DFT results

Formula, Space group, Case, Method, Remark, Result
monoclinic HfO2, P21/c, "Mn on Hf's site, net spin 4 μB at charge +1 and 3 μB at charge 0", r²SCAN, "the spin is unsure; one charge would lose its carrier to a band; the host also self-traps holes; from an extrapolated curve; such barriers missed their lab check, and real ones can be far lower", classical capture barrier from the configuration-coordinate curves (hole capture at charge 0) 0.20 eV; Marcus capture barrier (hole capture at charge 0) 0.22 eV
3C-SiC, F-43m, "Ni_Si center, M_tot = 1 μ_B at q = +1, M_tot = 2 μ_B at q = 0", HISS, "from an extrapolated curve; such barriers missed their lab check, and real ones can be far lower", classical capture barrier from the configuration-coordinate curves (hole capture at charge 0) 0.07 eV
wurtzite GaN, -, "(V_Ga + Sc_Ga) complex, M_tot = 1 μ_B at q = -2, M_tot = 0 μ_B at q = -3", HSE, "the carrier changes its orbital on the way; such barriers missed their lab check, and real ones can be far lower", classical capture barrier from the configuration-coordinate curves (electron capture at charge -2) 0.06 eV; Marcus capture barrier (electron capture at charge -2) 0.08 eV; Marcus capture barrier (hole capture at charge -3) 1.00 eV
β-Si3N4, -, "(H_i + C_Si) complex, total spin moment of 1 μB in the 0 charge state and 0 μB in the -1 charge state, with a metastable structure in the 0 charge state", HISS, "it has rearranged away from the named sites; one charge is never the lowest (negative U); such barriers missed their lab check, and real ones can be far lower", classical capture barrier from the configuration-coordinate curves (hole capture at charge -1) 0.52 eV; Marcus capture barrier (hole capture at charge -1) 0.41 eV
Si-I, -, "Sc_Si center, M_tot = 1 μ_B at q = 0, M_tot = 0 μ_B at q = -1", HISS, "from an extrapolated curve; such barriers missed their lab check, and real ones can be far lower", classical capture barrier from the configuration-coordinate curves (hole capture at charge -1) 0.06 eV
α-quartz SiO2, -, "(H_i + H_i) complex, M_tot = 1 μ_B at q = -1, M_tot = 0 μ_B at q = -2", HISS, "one charge is never the lowest (negative U); the pair isn't bound at some charges; one vibration describes it poorly; such barriers missed their lab check, and real ones can be far lower", classical capture barrier from the configuration-coordinate curves (electron capture at charge -1) 0.02 eV; Marcus capture barrier (electron capture at charge -1) 0.01 eV; Marcus capture barrier (hole capture at charge -2) 1.32 eV
InGaZnO4, P2/m, "W_In center, cation-ordered structure, In site coordinated by 6 O, average distance 2.19 Å, total magnetic moment 1 μB for q = +2 and 2 μB for q = +1", r²SCAN, "one charge would lose its carrier to a band; such barriers missed their lab check, and real ones can be far lower", classical capture barrier from the configuration-coordinate curves (hole capture at charge +1) 0.31 eV